1. Co1 Fe2 Ni2 Pd1, thin (100)-oriented layer, around 11 Å in thickness, indices relative to the ordered structure's axes, outermost Ni exchanged for Au: BLYP DOS within ~0.2 eV of E$_{F}$ 0.852 states/eV per atom, degree of spin polarisation around E$_{F}$ -62.52 %, maximum local spin moment 3.086 μ_B
2. triclinic As1 H1 K1 in No. 1: DFT-PBEsol (remark: doubtful) hole effective mass (harmonic mean over directions) 1.424 m0
3. (11$\bar{2}$0)-oriented rhombohedral ordered MgSe$_{0.25}$Te$_{0.75}$ surface in No. 160, 6.7 Å thick film: DFT-PBEsol calculated electronic band gap 2.29 eV
4. rhombohedral magnesium carbodiimide in No. 166, substitutional bismuth impurity at the magnesium site (Bi$_{Mg}$), 1-in-8 replacement: DFT-PBEsol substitution energy 5.99 eV
5. (100)-oriented tetragonal La1 Pt2 Ti1 Zn1 surface in No. 119, 6.0 Å thick film: DFT-PBEsol specific surface energy 1.48 J/m²
6. cubic Mg1 Pt1 Te1 in No. 216, neutral magnesium on the platinum site (Mg$_{Pt}$), vs. pure elements, 24 atoms/cell: LAK (remark: doubtful: it includes the strain energy of another functional's geometry) E$_{f}$ 3.24 eV
7. trigonal ordered Ta$_{0.5}$Nb$_{0.5}$WSe$_{4}$ in No. 156, substitutional molybdenum impurity at the tungsten site (Mo$_{W}$) (site 2 of 2), 1-in-8 replacement: r2SCAN+rVV10 lattice parameter along the a axis 3.380 Å, cell parameter along the c axis 26.05 Å, average bond length at the dopant site (6 nearest neighbors) 2.549 Å, lattice volume change on a per-atom basis 0.049 %
8. (110)-oriented tetragonal Ag2 La1 Y1 surface in No. 123, 7.7 Å thick film: SCAN+rVV10 WF 3.20 eV
9. hexagonal Ge3 Mg2 O8 in No. 186: DFT-PBEsol formation energy per atom -2.07 eV per atom
10. MgLaGa2Al in I-4m2, neutral Mg vacancy, 25-atom cell: OFR2 DOS within ~0.4 eV of E$_{F}$ 0.407 states/eV per atom
11. monoclinic Cr1 Hg5 O6 in No. 15, neutral oxygen vacancy (V$_{O}$) (site 3 of 3), vs. pure elements, 24 atoms/cell: DFT (r2SCAN) E$_{f}$ 1.53 eV
12. (10$\bar{1}$0)-oriented HP-LaPdSn surface, 13.1 Å thick film: HISS WF 2.73 eV
13. cubic Nb1 O3 Pb1 in No. 221: DFT (r2SCAN) DOS within ~0.4 eV of E$_{F}$ 0.356 states/eV per atom
14. TlCl in Fm-3m, (110) surface, 11.2 Å film: hybrid DFT (HSE06) electron affinity χ 2.84 eV
15. rhombohedral Cl6 K2 Sc1 Tl1 in No. 146, substitutional strontium impurity at the potassium site (Sr$_{K}$) (site 1 of 2), 1-in-8 replacement: DFT (r2SCAN) substitution energy -0.24 eV
16. (010)-oriented monoclinic Ag1 Au1 Ni2 Sn4 surface in No. 12, 10.2 Å thick film: BEEF-vdW DOS within ~0.2 eV of E$_{F}$ 0.577 states/eV per atom
17. Fe1 Pt1 Sc2, thin (110)-oriented layer, ca. 11 Å thick: DFT (r2SCAN) degree of spin polarisation around E$_{F}$ -9.41 %, maximum local spin moment 2.848 μ_B
18. CaZnOS in P63mc, (11-20) surface, 9.3 Å film: r2SCAN+D3(BJ)-ATM calculated electronic band gap 3.31 eV [experimental value: bulk CaZnOS (hexagonal, P63mc): band gap = 3.7 eV]
19. tetragonal Ga1 La2 Rh4 Sn3 in No. 115, neutral tin vacancy (V$_{Sn}$) (5-fold site), periodic cell with 30 atoms: DFT (r2SCAN) average outward relaxation of the first-neighbor shell around the defect -0.585 Å, largest displacement of a host atom 1.646 Å
20. monoclinic Al4 Ge2 Mg2 Rh1 in No. 12, neutral aluminum vacancy (V$_{Al}$), periodic cell with 36 atoms: DFT (r2SCAN) average outward relaxation of the first-neighbor shell around the defect -0.059 Å, largest displacement of a host atom 0.204 Å
21. monoclinic C3 Ge6 Si5 in No. 8, substitutional phosphorus impurity at the carbon site (P$_{C}$) (next to 4 Ge), 1-in-6 replacement: hybrid DFT (HSE06) substitution energy -1.26 eV
22. (001)-oriented orthorhombic Au3 In1 surface in No. 59, 15.4 Å thick film: DFT (r2SCAN) average nearest-neighbor distance 2.872 Å, film thickness t from the outermost nuclear positions 13.62 Å, shortest interatomic contact 2.832 Å
23. Ca2MgIn6, (10-10) film, about 11 Å thick (on the ordered crystal's own axes): hybrid DFT (HSE06) DOS within ~0.2 eV of E$_{F}$ 0.319 states/eV per atom
24. tetragonal Al3 Fe1 Si2 in No. 108, substitutional cobalt impurity at the iron site (Co$_{Fe}$), 1-in-4 replacement: SevenNet-0 (machine-learned potential) substitution energy 0.14 eV